DFT results

With a mean-field microkinetic model on RPBE//rev-vdW-DF2 (worse than guessing on published processes), we obtain for Mo3Si thermal ALD with alternating Mo(C6H6)2 and Si2H6 pulses, Mo(C6H6)2 first, on Si-terminated Mo3Si(110) (doses: 10 Pa for 2 s then 100 Pa for 10 s, with 5 s purges) (remark: this model missed its lab check; the model has no sink for the precursor's carbon, so any that stays limits growth; no growth of Mo3Si; that may be false, as this functional puts deposition too far uphill) a net Mo loading per cycle at T = 100 °C of 0.00 atoms/nm², a net Si loading per cycle at T = 100 °C of 0.00 atoms/nm², a net Mo loading per cycle at T = 200 °C of 0.00 atoms/nm², a net Si loading per cycle at T = 200 °C of 0.00 atoms/nm², a net Mo loading per cycle at T = 300 °C of 0.00 atoms/nm² and a net Si loading per cycle at T = 300 °C of 0.00 atoms/nm².
With ωB97M-V//r2SCAN+rVV10, we obtain for the reaction O-H* + SiH3(NiPr2) → O-SiH3* + HNiPr2 (SiH3(NiPr2) = (diisopropylamino)silane) on non-crystalline SiO2 with 4.1 surface OH groups per square nanometer (1.45 nm² of surface per supercell) (remark: not checked against measurements; one patch of a glass that a learned potential made; the reference surface relaxed to a lower form; the slab has a lower form) an E(adsorbed products) − E(separated reactants) of -1.19 eV, a reaction energy including product desorption, relative to the separated reactants of -0.69 eV and a ΔE_des (gaseous product) of 0.50 eV.